Simulation summary

We ran r²SCAN on a neutral Te vacancy in IrPd2Te6 (P-31m) (27-atom cell) and found that its electronic DOS in a window of about ±0.4 eV centered on the Fermi energy is 0.417 states/eV per atom.

When the (001) facet of barium platinum germanide BaPtGe (P213) (6.7 Å thick film) is calculated with GGA-PBEsol, the ionization energy is 3.03 eV.

We ran mTASK on the (110) facet of SrH4N2 (I41/amd) (9.6 Å thick film) and found that its ionization energy is 4.23 eV.

We ran HSE06+D3(BJ) on Se substituting for I (Se_I) (next to 1 Li and 2 Sc) in lithium scandium iodide LiScI4 (C2/m) (1 in every 24 substituted) (remark: doubtful: it includes the strain energy of another functional's geometry) and found that its ΔE_sub is 2.20 eV.

We ran r2SCAN+D3(BJ)+SOC on Si substituting for P (site 1 of 6) in InAlP2 (Pm) (1 in 12) (remark: doubtful) and found that its ΔE_sub is 2.24 eV.

We ran r2SCAN+D3(BJ)-ATM on the (100) facet of scandium gallium oxide Sc4Ga2O (I4/mmm) (6.3 Å thick film) and found that its electronic DOS in a window of about ±0.2 eV centered on the Fermi energy is 1.012 states/eV per atom.

We ran r2SCAN+SOC on a neutral Ti vacancy defect (Vac_Ti) (site 2 of 3) in Ti5Pt4Pd intermetallic (P4/mmm) (40-atom host supercell, chemical potentials taken from the elemental phases) (remark: doubtful: it includes the strain energy of another functional's geometry) and found that its defect formation energy is 2.27 eV.

We ran PET-MAD-S 1.6 (machine-learned potential) on the (100) facet of La2Ir2Cu intermetallic (Immm) (6.4 Å thick film) and found that its E_surf is 1.32 J m⁻².